Calculated properties

YMg2Co in Cmcm by r²SCAN => electrons per atom (filled shells, Y 4d) 2.6, band centre from the Fermi level (filled shells, Y 4d) -1.57 eV, electrons per atom (filled shells, Co 3d) 8.0, band centre from the Fermi level (filled shells, Co 3d) -1.89 eV
Ga<sub>3</sub>ZnLa<sub>2</sub> in Fmmm, No. 69 by r²SCAN => electrons per atom (filled shells, Ga 4s) 1.1, band centre from the Fermi level (filled shells, Ga 4s) -6.31 eV, electrons per atom (filled shells, Ga 4p) 2.4, band centre from the Fermi level (filled shells, Ga 4p) -1.94 eV
Sc4AuSbO in Cmcm by r²SCAN => electrons per atom (filled shells, Sc 3d) 1.9, band centre from the Fermi level (filled shells, Sc 3d) -2.25 eV, electrons per atom (filled shells, Au 5d) 9.5, band centre from the Fermi level (filled shells, Au 5d) -5.09 eV, electrons per atom (filled shells, Sb 5s) 1.5, band centre from the Fermi level (filled shells, Sb 5s) -10.40 eV
InY<sub>6</sub>Si<sub>2</sub>Se<sub>3</sub> in C2/m, No. 12 by r2SCAN+rVV10 => electrons per atom (filled shells, Y 4d) 2.0, band centre from the Fermi level (filled shells, Y 4d) -2.68 eV, electrons per atom (filled shells, In 5s) 1.2, band centre from the Fermi level (filled shells, In 5s) -5.52 eV, electrons per atom (filled shells, In 5p) 2.3, band centre from the Fermi level (filled shells, In 5p) -1.34 eV
VSbF<sub>2</sub> in C2/m, No. 12 by r2SCAN+U+rVV10 => electrons per atom (filled shells, V 3d) 3.4, band centre from the Fermi level (filled shells, V 3d) -1.74 eV, electrons per atom (filled shells, Sb 5s) 1.9, band centre from the Fermi level (filled shells, Sb 5s) -8.83 eV, electrons per atom (filled shells, Sb 5p) 3.1, band centre from the Fermi level (filled shells, Sb 5p) -2.48 eV
C<sub>10</sub>H<sub>15</sub>N<sub>5</sub>O<sub>6</sub>PbS<sub>2</sub> in P-1, No. 2 by r2SCAN+rVV10 => electrons per atom (filled shells, O 2p) 4.8, band centre from the valence band top (filled shells, O 2p) -4.47 eV, electrons per atom (filled shells, N 2p) 3.8, band centre from the valence band top (filled shells, N 2p) -5.78 eV, electrons per atom (filled shells, H 1s) 0.5, band centre from the valence band top (filled shells, H 1s) -7.51 eV
Pu<sub>2</sub>Rb<sub>2</sub>O<sub>7</sub> in Imma, No. 74 by r2SCAN+U => electrons per atom (filled shells, Rb 4p) 5.9, band centre from the valence band top (filled shells, Rb 4p) -9.80 eV, electrons per atom (filled shells, Pu 6d) 1.6, band centre from the valence band top (filled shells, Pu 6d) -3.98 eV, electrons per atom (filled shells, Pu 5f) 4.7, band centre from the valence band top (filled shells, Pu 5f) -2.51 eV
WCu<sub>3</sub>Se<sub>4</sub> in P-43m, No. 215 by r²SCAN => electrons per atom (filled shells, Cu 3d) 9.7, band centre from the Fermi level (filled shells, Cu 3d) -3.68 eV, electrons per atom (filled shells, W 5d) 5.0, band centre from the Fermi level (filled shells, W 5d) -4.52 eV, electrons per atom (filled shells, Se 4p) 4.5, band centre from the Fermi level (filled shells, Se 4p) -4.90 eV
Bi<sub>2</sub>Au<sub>3</sub>K<sub>2</sub>Cs in R-3m, No. 166 by r2SCAN+rVV10 => electrons per atom (filled shells, Bi 6s) 1.8, band centre from the valence band top (filled shells, Bi 6s) -10.47 eV, electrons per atom (filled shells, Bi 6p) 4.1, band centre from the valence band top (filled shells, Bi 6p) -1.70 eV
Y2TiNi3Ge4 in P-4m2 by r²SCAN => electrons per atom (filled shells, Ge 4s) 1.4, band centre from the Fermi level (filled shells, Ge 4s) -9.10 eV, electrons per atom (filled shells, Ge 4p) 3.1, band centre from the Fermi level (filled shells, Ge 4p) -3.32 eV
Bi<sub>2</sub>GaIn<sub>8</sub> in Immm, No. 71 by r²SCAN => electrons per atom (filled shells, Ga 4p) 1.7, band centre from the Fermi level (filled shells, Ga 4p) -3.71 eV, electrons per atom (filled shells, Bi 6s) 1.7, band centre from the Fermi level (filled shells, Bi 6s) -10.68 eV, electrons per atom (filled shells, Bi 6p) 3.1, band centre from the Fermi level (filled shells, Bi 6p) -2.67 eV
Co<sub>2</sub>Sr<sub>2</sub>Si<sub>2</sub>C in C2/m, No. 12 by r²SCAN => electrons per atom (filled shells, Co 3d) 7.9, band centre from the Fermi level (filled shells, Co 3d) -2.53 eV, electrons per atom (filled shells, Si 3p) 3.3, band centre from the Fermi level (filled shells, Si 3p) -2.76 eV, electrons per atom (filled shells, C 2p) 3.4, band centre from the Fermi level (filled shells, C 2p) -3.75 eV
MnFeRu4Ga2 in P4/mmm by r²SCAN => electrons per atom (filled shells, Ga 4s) 1.1, band centre from the Fermi level (filled shells, Ga 4s) -7.37 eV, electrons per atom (filled shells, Ga 4p) 2.3, band centre from the Fermi level (filled shells, Ga 4p) -3.76 eV
Ti<sub>2</sub>InSr<sub>3</sub>O<sub>9</sub> in P-3m1, No. 164 by r²SCAN => electrons per atom (filled shells, O 2p) 5.0, band centre from the Fermi level (filled shells, O 2p) -1.92 eV
Nb<sub>2</sub>CrSe<sub>2</sub>S<sub>4</sub> in Pm, No. 6 by r2SCAN+rVV10 => electrons per atom (filled shells, Cr 3d) 4.9, band centre from the Fermi level (filled shells, Cr 3d) -2.30 eV, electrons per atom (filled shells, Nb 4d) 4.0, electrons per atom (filled shells, Se 4p) 4.3, band centre from the Fermi level (filled shells, Se 4p) -3.01 eV, electrons per atom (filled shells, S 3p) 4.4
Sn<sub>5</sub>Co<sub>6</sub>B<sub>2</sub> in P-62m, No. 189 by r²SCAN => electrons per atom (filled shells, Co 3d) 8.0, band centre from the Fermi level (filled shells, Co 3d) -1.90 eV, electrons per atom (filled shells, Sn 5s) 1.4, band centre from the Fermi level (filled shells, Sn 5s) -7.73 eV, electrons per atom (filled shells, Sn 5p) 2.6, band centre from the Fermi level (filled shells, Sn 5p) -4.09 eV